Calculations on Br<sub>7</sub>CeTl<sub>3</sub> (space group Cm, No. 8) with r2SCAN+rVV10 yield a mean Bader charge on thallium atoms of 0.71 e, a mean Bader charge on cerium atoms of 2.05 e and a mean Bader charge on bromine atoms of -0.60 e.
Calculations on B<sub>4</sub>CaZr (space group P6/mmm, No. 191) with DFT (r2SCAN) yield a mean Bader charge on calcium atoms of 1.29 e, a mean Bader charge on zirconium atoms of 1.74 e and a mean Bader charge on boron atoms of -0.76 e.
With r2SCAN+U, we obtain for CsFeScF6 (space group C2) a mean Bader charge on cesium atoms of 0.95 e, a mean Bader charge on iron atoms of 1.60 e, a mean Bader charge on scandium atoms of 2.24 e and a mean Bader charge on fluorine atoms of -0.80 e.
With r2SCAN+U, we obtain for Fe3V(PO4)6 (space group R3) a mean Bader charge on iron atoms of 2.10 e, a mean Bader charge on vanadium atoms of 2.51 e, a mean Bader charge on phosphorus atoms of 3.90 e and a mean Bader charge on oxygen atoms of -1.34 e.
Calculations on Ca<sub>2</sub>Co<sub>17</sub> (space group R-3m, No. 166) with DFT (r2SCAN) yield a mean Bader charge on calcium atoms of 1.34 e and a mean Bader charge on cobalt atoms of -0.16 e.
With DFT (r2SCAN), we obtain for Ca2PdInO6 (space group P21/c) a mean Bader charge on calcium atoms of 1.60 e, a mean Bader charge on palladium atoms of 1.61 e, a mean Bader charge on indium atoms of 1.96 e and a mean Bader charge on oxygen atoms of -1.13 e.
Calculations on La<sub>2</sub>Pd<sub>3</sub>PtSn<sub>4</sub> (space group P-4m2, No. 115) with DFT (r2SCAN) yield a mean Bader charge on lanthanum atoms of 1.62 e, a mean Bader charge on palladium atoms of -0.94 e, a mean Bader charge on platinum atoms of -1.22 e and a mean Bader charge on tin atoms of 0.20 e.
Calculations on Sr2Cu2US5 (space group C2/m) with DFT (r2SCAN) yield a mean Bader charge on strontium atoms of 1.55 e, a mean Bader charge on copper atoms of 0.46 e, a mean Bader charge on uranium atoms of 2.03 e and a mean Bader charge on sulfur atoms of -1.21 e.
Calculations on AgAsCa (space group P2<sub>1</sub>/m, No. 11) with DFT (r2SCAN) yield a mean Bader charge on calcium atoms of 1.41 e, a mean Bader charge on silver atoms of -0.13 e and a mean Bader charge on arsenic atoms of -1.28 e.
With DFT (r2SCAN), we obtain for BiCaO<sub>3</sub> (space group P2<sub>1</sub>/c, No. 14) a mean Bader charge on calcium atoms of 1.61 e, a mean Bader charge on bismuth atoms of 2.25 e and a mean Bader charge on oxygen atoms of -1.29 e.
Calculations on Cu<sub>4</sub>Mg<sub>3</sub>Zn<sub>2</sub> (space group C2/m, No. 12) with DFT (r2SCAN) yield a mean Bader charge on magnesium atoms of 1.55 e, a mean Bader charge on copper atoms of -0.86 e and a mean Bader charge on zinc atoms of -0.61 e.
With DFT (r2SCAN), we obtain for WNi6Zn (space group P4/mmm) a mean Bader charge on tungsten atoms of 0.87 e, a mean Bader charge on nickel atoms of -0.20 e and a mean Bader charge on zinc atoms of 0.31 e.